Calculations on high quartz (SiO2) with revPBE (remark: doubtful: it includes the strain energy of another functional's geometry) yield an energy relative to the Ima2 phase of -9.95 meV/atom.